According to DFT-PBE, a neutral H interstitial in Ga3BAs4 [P-43m] (32-atom cell, from the pure elements) has a formation energy of 0.81 eV.